Computed values

Formula  Symmetry  Case  Method  Result
chalcopyrite CuGaS₂  -  carbon substitutional on gallium (C_Ga), 25% C-doped  r2SCAN meta-GGA  M_tot per cell 1 μB; highest spin magnetic moment among all atomic sites 0.398 μB
Mg8YAg4  C2/m  neutral Ag vacancy, 26-atom cell  DFT (PBEsol)  average DOS within approximately ±0.4 eV of the Fermi level 0.529 states/eV per atom